Computed values

r2SCAN+rVV10 with HSE06 band edges predicts that the 2D heterostructure PtO2/SnS2 (remark: this method failed a lab check: barrier for holes) has a barrier height for holes going from SnS2 to PtO2 of 0.782 eV.